Simulation summary

crystal	case	theory	shortest distance from the molecule's C to the surface's Pt [Å]	height of the precursor's Ru above the undisturbed layer's top heavy atom [Å]	net Bader charge of the adsorbed molecule [e]
clean Pt(111) surface	tricarbonyl(trimethylenemethane)ruthenium adsorbed on a full inhibitor layer of ethanol (bound by EtOH → C2H5O* + ½ H2; 4.2 per nm²), less one molecule per cell,, 1.67 nm² cell	r2SCAN+rVV10	3.16	2.3	0.01